Computed values

Compound, Space group, System, experiment, Functional, Result
LiAlS2 (lithium aluminum disulfide), #156, -, -, PET-OMat-S (machine-learned potential), lowest zone-centre optic mode frequency (negative when imaginary) 92.49 cm^-1
Na2O (sodium oxide), #224, -, -, LDA+U, lowest zone-centre optic mode frequency (negative when imaginary) -47.39 cm^-1
wurtzite aluminum antimonide, -, at a pressure of 0.5 GPa, -, DFT (PBE), lowest zone-centre optic mode frequency (negative when imaginary) 46.47 cm^-1
ScAlN2, #166, -, -, DFT (PBE), lowest zone-centre optic mode frequency (negative when imaginary) 205.3 cm^-1
ScAlO3, Imma, -, -, SevenNet-0 (machine-learned potential), lowest zone-centre optic mode frequency (negative when imaginary) -88.31 cm^-1
Ca2NbSnO6, #87, -, -, MACE-MPA-0 (machine-learned potential), lowest zone-centre optic mode frequency (negative when imaginary) -166.6 cm^-1
Pb2SSe, #12, -, -, SevenNet-l3i5 (machine-learned potential), lowest zone-centre optic mode frequency (negative when imaginary) 18.06 cm^-1
NbS2 (niobium disulfide), -, "nanosheet, both in-plane lattice constants changed by +1%", -, PET-OMat-S (machine-learned potential), lowest zone-centre optic mode frequency (negative when imaginary) 200.6 cm^-1
BaSrTi2O6 (BST50), #38, ε_biax = +3% in the (001) plane, "Ba0.5Sr0.5TiO3 (alloy, Pm-3m): electronic permittivity = 5.48 (298 K, square of refractive index, film deposited at 50% OMR, refractive index squared), refractive index = 2.37 (film, at 600 nm, 298 K)", r2SCAN meta-GGA, lowest zone-centre optic mode frequency (negative when imaginary) -229.2 cm^-1; average electronic part of the relative permittivity 5.312; polarization-averaged long-wavelength refractive index 2.305
LaAgOS (lanthanum silver oxysulfide), #156, "biaxially strained by +1.6% in the (0001) plane, cell otherwise fixed", -, PET-OMat-S (machine-learned potential), lowest zone-centre optic mode frequency (negative when imaginary) 30.40 cm^-1
B13C2, R-3m, -, -, r2SCAN meta-GGA, lowest zone-centre optic mode frequency (negative when imaginary) 389.8 cm^-1
CaAl2, #191, initial space group P6/mmm, -, vdW-DF-cx, lowest zone-centre optic mode frequency (negative when imaginary) 150.3 cm^-1